* reaction Ni(Cp)* → Ni(cyclo[CCHCHCHCH])* + H* on Al-terminated NiAl(100): r2SCAN+rVV10//rev-vdW-DF2 (remark: this method puts whole depositions too far uphill) ΔE_rxn (species adsorbed separately) 0.16 eV
* a parallel bilayer of GaSe-type InTe sliding from AbbA BccB to AbbA CaaC stacking, sites lettered from the bottom, anions in capitals: rev-vdW-DF2 (remark: the same calculation in r2SCAN+rVV10 missed its lab check; sensitive to the choice of valence shells) shear domain wall width (Frenkel-Kontorova model) 3.20 nm
* non-passivated (11-20) surface of 4H-SiC, reacted H2O (split into OH (on Si) and H (on C)), coverage = 0.93/nm2: r2SCAN on r2SCAN+rVV10 geometries (remark: other products may be lower) ΔVL on adsorption with respect to the adsorbate-free substrate 0.03 eV
* a single Sb adatom on monolayer MoSe2: transition-state theory on rev-vdW-DF2 with r2SCAN+rVV10's prefactor (remark: the same calculation in r2SCAN+rVV10 missed its lab check on barriers; a closer site of lower spin may have been missed; only a scale, as the barrier is under 3 kT) adatom hop rate per path along the easy diffusion direction at 25 °C 1.5e+11 s⁻¹, adatom hop rate per path along the easy diffusion direction at 100 °C 1.9e+11 s⁻¹, adatom hop rate per path along the easy diffusion direction at 250 °C 2.6e+11 s⁻¹, adatom hop rate per path along the easy diffusion direction at 400 °C 3.1e+11 s⁻¹
* SiH2Cl2 adsorbed on TiN(111), with a full layer of F in the places of the next N, coverage 1.08 per nm², intact: r2SCAN+rVV10 (remark: an idealized termination) net Bader charge of the adsorbate 0.02 e, change in surface work function due to the adsorbate -0.14 eV
* bare (110)-oriented RuO2 surface, ordered monolayer of the alcohol C4H10O (R-OH → RO* + H*, R = butyl, H* on a surface anion), packing density 5.1 molecules/nm², 2 per supercell: rev-vdW-DF2 (remark: this kind of calculation missed its lab check; r2SCAN+rVV10's magnetism here may be an artefact; such changes were mostly too negative; protons moved, so the layer isn't quite the equation's product; without spin, though the layer may be magnetic) work function change upon coating -1.40 eV
* a single Ni adatom on Ru(0001) under 1.5% of biaxial tension: RPBE (remark: not checked against measurements) adatom migration barrier for hopping in the most favourable direction 0.285 eV
* reaction Ti(N(CH3)2)2Cl2* → Ti(CH3NCH2)(N(CH3)2)Cl2* + H* on Al-terminated γ-TiAl(110) precovered with 6.6 H per nm², slab cell with a surface area of 1.37 nm²: harmonic transition-state theory on rev-vdW-DF2 (remark: this method missed its lab check on clean surfaces' barriers; the layer rearranges into a lower form than its reference; the layer has a lower arrangement that the search missed; counts from the reactant's rearranged layer; the top may be too high, as its layer is in a higher form than the reactant's; may be too fast, as any rise to the separated fragments isn't counted) lg(k_fwd/s⁻¹) at 200 °C -3.0, lg(k_fwd/s⁻¹) at 300 °C 0.0, lg(k_fwd/s⁻¹) at 400 °C 2.1
* a single Ti adatom on monolayer MoTe2, unreacted with the surface: r2SCAN+rVV10 (remark: this method missed its lab check) energy released on adsorbing a free atom from vacuum (positive if exothermic) 1.82 eV
* amorphous In-Zn-O with In:Zn = 1:2, Zn atom (neighbours O at 1.98, 2.01 and 2.13 Å; H at 1.66 Å; nearest metal In at 2.72 Å; 1.66 Å from the defect) at an O vacancy with one H 2.5 Å away (charge -1; as H on metal; the missing O was bonded to 1 In and 3 Zn; the metals nearest to the vacant site are In at 1.6 Å, Zn at 1.8 Å, Zn at 1.8 Å, Zn at 2.1 Å and In at 3.4 Å): HSE06 on r2SCAN geometries (remark: such values missed their lab check; a learned potential made the glass; it may ionize in a larger cell; metals trap two of the electrons, and in HSE06 such forms are almost never as stable as charge +1) ⁶⁷Zn quadrupolar coupling constant C_Q 19.2 MHz, asymmetry parameter of the nuclear quadrupole interaction 0.88
* N vacancy at the 180° domain wall on (11-20) in wurtzite GaN, armchair domain wall, defect charge +1, wall area per defect 114 Å², moving as a flat plane: LDA on r2SCAN+rVV10 geometries (remark: not checked against measurements; uncorrected for its images' field, which can attract the wall) energy barrier for the DW to step through the point defect, easy direction of motion 1.981 eV, activation energy for the domain wall to step through the defect (harder direction) 1.981 eV, overall migration barrier of the domain wall past the defect in the easier direction 2.578 eV, highest overall energy barrier for domain-wall motion past the defect in the harder direction 2.578 eV
* gas-phase dissociative ionization e⁻ + InMe2(NMe3) → InMe2 + NMe3⁺ + 2 e⁻: CCSD(T)//ωB97X-D3(BJ) (remark: not checked against measurements) thermochemical threshold at 0 K 8.58 eV
* hydroxylated monoclinic HfO2(-111), with 2.3 terminal OH, 2.3 bridging OH and 2.3 H2O per nm², F atom (in C5HF6O2; bonded to C; one of 6 alike) of reacted hexafluoroacetylacetone (enol) (split into C5HF6O2 (on Hf) and H (on O)), coverage 0.76 per nm²: r2SCAN on r2SCAN+rVV10 geometries (remark: other products may be lower) initial-state Bader charge of F (no core hole) -0.67 e, Bader charge on core-ionised F, counting the hole's positive charge 0.07 e, Bader electrons gained by the adsorbate upon core-hole creation (overestimates the charge transfer) 0.09, spread of the F 1s initial-state shifts across like atoms (highest minus lowest) 0.30 eV
* vitreous Si4O5N2, reaction Si-N + HCl → Si-Cl + H-N of one molecule with one Si-N bond, at one 1.73 Å bond picked as typical, with the attacked Si bonded to 2 O and 2 N, and the leaving N to 3 Si at angles of 107° and 129° to the bond, before the molecule comes: r2SCAN+rVV10 (remark: a learned potential made the glass) net Bader charge of the silicon atom under attack 3.18 e, q_Bader(leaving N) -2.31 e
* scandium-doped ZrO2 in the polar Pca2_1 phase, Sc on 12.5% of cation sites with compensating V_O on 3.12% of O sites, (001) thin film, in-plane biaxial strain 0%, one Zr28Sc4O62 quasirandom supercell, homogeneous ferroelectric switching with the path passing through the tetragonal polymorph: DFT-r2SCAN (remark: the same calculation in r2SCAN+rVV10 missed its lab check; real films switch at far lower fields) forward-switching intrinsic E_c, from the steepest gradient of the energy–polarization path 4.2 MV/cm, E_c,int from the path's maximum slope, backward direction 3.3 MV/cm
* interstitial fluorine near the interface between amorphous HfO2 and the underlying amorphous InGa3Zn2O8, on the a-InGa3Zn2O8 side, 5.4 Å from interface 1, bonds: 1 Ga at charge +1, 2 Zn at charge -1: DFT-HSE06 (remark: one site in one model; a metastable level; the glass itself may hold the carrier; includes a wider rearrangement of the stack; involves a charge at which the stack's own anions bond to each other; the defect moves or rebonds away from this site; this method missed its lab check) Fermi level above the amorphous InGa3Zn2O8 VBM at which charge states +1 and 0 have equal formation energy 2.63 eV, E_CBM(a-InGa3Zn2O8) − ε(+1/0) 0.23 eV, Fermi level above the amorphous HfO2 VBM at which charge states +1 and 0 have equal formation energy 2.23 eV, E_CBM(a-HfO2) − ε(+1/0) 3.33 eV
* antiparallel bilayer of Sb2Te3 sliding from AbCaB CbAcB to AbCaB AcBaC stacking, stacking written from the bottom layer up, anion sites capitalized: DFT (LDA) (remark: not checked against measurements; the LDA lacks long-range dispersion) energy per unit area required to separate the layers 18.76 meV Å⁻²
* cubic boron arsenide (space group F-43m, cubic), P_B at the B core of the 90° Shockley partial dislocation, Burgers vector 1/6⟨112⟩, line along ⟨110⟩, glide plane (111), core structure: glide set, with the double-period reconstruction, one defect per 13.5 Å of line: HSE06 on r2SCAN geometries (remark: the same calculation in r2SCAN missed its lab check in Si; includes the potential of a charged line, which depends on the cell) binding energy to the dislocation (positive = attractive) at a Fermi level 0.13 eV above the VBM 2.44 eV, binding energy to the dislocation (positive = attractive) at a Fermi level 0.98 eV above the VBM 2.44 eV
* (2×1)-reconstructed Si(100) surface with each dimer atom capped by one F, Ti atom (in C6H18N3Ti; bonded to 3 N, and to F of the surface) of reacted Ti(NMe2)4 (split into C6H18FN3Ti (with F from the slab, with no bond to the surface) and C2H6N (on Si)), coverage = 0.85/nm2: HSE06 ΔSCF on r2SCAN+rVV10 geometries (remark: its lab check passed, but had no case like this; its calibration, in a metal, may not carry over; other products may be lower; less sure for a transition metal in a compound) BE(Ti 2p3/2) relative to E_vac of the surface prior to adsorption (single-line experimental calibration) 461.76 eV
* CH3C(O)O* → CH3CO* + O* on Pt(111): rev-vdW-DF2 (remark: this method missed its lab check) E_TS − E_IS, with the adsorbed reactant as initial state 1.46 eV
* clean Si(001)-(2×1) capped with a single atomic layer of As, neutral Bi atom on Si's site, in-plane supercell area 2.36 nm²: r2SCAN+rVV10 (remark: this method missed its lab check; includes a rearrangement of the surface) third-layer segregation energy under a dimer row, referenced to the ninth layer, negative if favourable 0.35 eV
* gaseous CH2(SiH3)2, name: 1,3-disilapropane: binary-encounter-Bethe (BEB) theory on G0W0 levels//ωB97X-D3(BJ) (remark: not checked against measurements) Maxwellian electron-impact ionization rate coefficient at T_e = 2 eV 2.1e-16 m³/s, Maxwellian electron-impact ionization rate coefficient at T_e = 3 eV 2.2e-15 m³/s, Maxwellian electron-impact ionization rate coefficient at T_e = 5 eV 1.6e-14 m³/s, Maxwellian electron-impact ionization rate coefficient at T_e = 10 eV 8.8e-14 m³/s
* h-boron nitride (space group P63/mmc, hexagonal), vacant nitrogen site complexed with an aluminum atom occupying a boron lattice site, at the measured lattice, charge +1, atom: B with 2 N at 1.40 to 1.43 Å, 1.5 Å from the defect: DFT-r2SCAN (remark: the vacancy's electrons may be shared out unevenly) ground-state partial charge on boron from Bader analysis 1.46 e, change in B Bader charge relative to the perfect crystal -0.76 e
* gas-phase ligand exchange Ti(CH3)Cl3 + Al(N(CH3)2)3 → Ti(N(CH3)2)Cl3 + Al(N(CH3)2)2(CH3): ωB97X-D3(BJ) 298 K reaction entropy at 1 bar 24.7 J/(mol K), ΔZPE of reaction 1.5 kJ/mol
* HfZrO4 (space group Pc), Au on Hf's site, polar orthorhombic phase, Hf and Zr in alternate (001) planes, charge 0, spin 1/2, about C1 symmetry, nucleus: O with 1 Au at 2.04 Å, 2 Zr at 2.20 to 2.31 Å and 1 Hf at 2.29 Å, 2.85 Å from the atom with the most spin: DFT-HSE06 smallest-magnitude principal value of the ¹⁷O hyperfine tensor -2.75 MHz, intermediate-magnitude principal value of the ¹⁷O hyperfine tensor -2.91 MHz, principal component of A(¹⁷O) with the largest absolute value -17.0 MHz, core correction A_1c to the ¹⁷O Fermi-contact hyperfine coupling 3.58 MHz
* adlayer of chd on Al/Ru-terminated RuAl(110), 1.77 nm² cell, chd: 1,3-cyclohexadiene: optB88-vdW//rev-vdW-DF2 (remark: not checked against measurements; lies above a mixture of thinner and denser layers in rev-vdW-DF2) integral adsorption energy per adsorbate at 2.8 nm⁻² (negative if bound) -1.60 eV
* gaseous ScCl(NiPr2), name: chloro(diisopropylamido)scandium: ωB97M-V//ωB97X-D3(BJ) (remark: not checked against measurements) adiabatic ionization potential with rearrangement of the cation 5.62 eV
* the reaction Al(dmap)I* → AlI* + dmap* on Al/Cu-terminated η2-CuAl(001) (axes b < c < a), dmap: 1-dimethylamino-2-propoxide: RPBE//rev-vdW-DF2 (remark: this method puts whole depositions too far uphill) ΔE_rxn (species adsorbed separately) 0.54 eV
* gaseous SiH3CH2SiH2Me, name: 1,3-disilabutane: G0W0@ωB97X-D3(BJ)//ωB97X-D3(BJ) (remark: not checked against measurements) ionization energy of occupied level 12, counted from the highest, degenerate levels grouped 22.3 eV, ionization energy of occupied level 13, counted from the highest, degenerate levels grouped 22.9 eV
* elementary step *MoOBr2 → *MoBr2 + *O on tetragonal-phase MoSi2(110) with mixed Mo/Si termination: rev-vdW-DF2 (remark: this method missed its lab check) E_TS − E_IS, with the adsorbed reactant as initial state 0.95 eV
* β-Si3N4(0001) functionalized with NH2 at 6.0/nm² and NH at 6.0/nm², band of the symmetric N-H stretch of weakly hydrogen-bonded NH2 bonded to Si (one mode per cell) at the reacting site before the step N-HfCl(NH2)2* + NH3 → N-Hf(NH2)3* + HCl (earlier: HfCl4 binds at N-H and loses Cl as HCl, then NH3 replaces the grafted group's Cl with NH2, releasing HCl (twice)), 1.5 nm² per periodic cell: r2SCAN+rVV10 bond length averaged over the stretching bonds 1.012 angstrom, Cartesian harmonic force constant k coupling the two atoms along their bond 41.5 eV/Å², H···N hydrogen bond distance 2.29 angstrom
* a CuInP2S6-type monolayer of CuSbP2S6, in a form with no polar shift, on its own relaxed lattice: DFT-r2SCAN (remark: not checked against measurements) total energy referenced to the polar configuration 298.11 meV per 10-atom cell